{"compound": "Sr3As8Te3", "space_group": "C2/m, No. 12", "method": "hybrid DFT (HSE06)", "calculated band gap [eV]": 0.00}
{"compound": "Sc5Te6", "space_group": "C2/m", "method": "r2SCAN+rVV10", "modulus of rigidity (G) [GPa]": 37, "elastic modulus [GPa]": 91}
{"compound": "Hf-W-Ni compound HfWNi6", "space_group": "P63/mmc, No. 194", "method": "DFT (r2SCAN)", "calculated band gap [eV]": 0.00}
{"compound": "Mn2FeGaAl2", "space_group": "Amm2", "system": "(113) surface", "method": "DFT (r2SCAN)", "E_ads(H) from r2SCAN [eV]": -0.54}
{"compound": "Na4RuIr3Ge4 (sodium ruthenium iridium germanide)", "space_group": "P-42m, No. 111", "method": "r2SCANh", "total magnetic moment per atom [Bohr magnetons per atom]": 0.00}
{"compound": "Mg2FeMoN4 (magnesium iron molybdenum nitride)", "space_group": "Pc, No. 7", "method": "DFT (r2SCAN)", "total magnetic moment per atom [Bohr magnetons per atom]": 0.00}
{"compound": "Hf-Cu-Au compound HfCuAu", "space_group": "P4/nmm, No. 129", "system": "(112) slab", "method": "DFT (r2SCAN)", "work function Φ [eV]": 3.87}
{"compound": "2H-MoS2", "space_group": "P63/mmc, No. 194", "method": "r2SCAN+rVV10", "interlayer slip barrier per unit area [meV/Å²]": 2.47, "sliding energy barrier (higher value if there are two interlayer gaps) [meV/Å²]": 2.47}
{"compound": "ordered In0.8Ga0.2As(100) surface", "space_group": "I-4m2, No. 119", "method": "r2SCAN+rVV10", "surface energy σ [J m⁻²]": 0.71}
{"compound": "B20 GaPt", "method": "hybrid DFT (HSE06)", "calculated band gap [eV]": 0.00, "expt.": "band gap = 0 eV (B20, a metal, no gap)"}
{"compound": "wurtzite AlAs", "space_group": "P63mc", "system": "Te on As's site", "method": "the study of a defect in HSE06 (with r2SCAN+rVV10's lattice and size correction)", "HSE06 depth of the Te donor level below the CBM [eV]": 0.12, "HSE06 defect acceptor level above the VBM [eV]": 2.28, "deepest defect energy level above the VBM or below the CBM, whichever is closer (DFT-HSE06) [eV]": 0.12}
{"compound": "Ni2Zr25Br48 (nickel zirconium bromide)", "space_group": "R3m, No. 160", "method": "r2SCAN+rVV10", "volume [Å^3/atom]": 24.7}
{"compound": "Rb3LiMg4Te4Br4", "space_group": "P-43m", "method": "r2SCAN+rVV10", "heat of formation [eV/atom]": -1.42}
{"compound": "Re-Ir-Al compound Re5IrAl7", "space_group": "I4mm, No. 107", "method": "DFT-PBEsol", "total magnetic moment per atom [Bohr magnetons per atom]": 0.00}
{"compound": "ordered IrGa0.75Al0.25", "space_group": "Im-3m, No. 229", "system": "H_i center", "method": "DFT (r2SCAN)", "E_bind (single H interstitial) [eV]": -1.02, "volume occupied by a single inserted H atom [Å^3]": 4.7, "change in total cell magnetisation on addition of one hydrogen atom [μB]": 0.00}
{"compound": "U2ZrN3 (uranium zirconium nitride)", "space_group": "P-3m1, No. 164", "method": "DFT (r2SCAN)", "volume [Å^3/atom]": 13.8}
{"compound": "Y2ZrO5 (yttrium zirconium oxide)", "space_group": "Pnma, No. 62", "method": "hybrid DFT (HSE06)", "calculated minimum vertical gap between the valence and conduction bands [eV]": 4.70}
{"compound": "CaRhSn2", "space_group": "Cmcm", "system": "neutral Ca vacancy", "method": "DFT (r2SCAN)", "change in total supercell magnetisation on introducing a vacancy [μB]": 0.00}
{"compound": "Zr2InAsS2", "space_group": "P-3m1, No. 164", "method": "DFT (r2SCAN)", "volume [Å^3/atom]": 23.2}
{"compound": "AuTa36Si17C18", "space_group": "P-6m2, No. 187", "method": "DFT (r2SCAN)", "total magnetic moment per atom [Bohr magnetons per atom]": 0.00}
{"compound": "Nb2Mo2O11 (niobium molybdenum oxide)", "space_group": "P21212, No. 18", "method": "hybrid DFT (HSE06)", "calculated band gap [eV]": 3.00}
{"compound": "Hf2Bi2N (hafnium bismuth nitride)", "space_group": "R-3m, No. 166", "method": "vdW-DF-cx", "volume [Å^3/atom]": 21.0}
{"compound": "Y4Te5", "space_group": "I4/m", "method": "DFT (r2SCAN)", "mass density [g/cm^3]": 5.73, "decomposition energy ΔE_d (compound minus competing phases) [meV atom⁻¹]": 13, "atomization energy per atom [eV/atom]": 4.74, "electronic density of states at the Fermi level N(E_F) [per eV per atom]": 0.39}
{"compound": "ordered Mg0.8Zn0.2S", "space_group": "I4/m, No. 87", "method": "r2SCAN+rVV10", "heat of formation [eV/atom]": -1.49}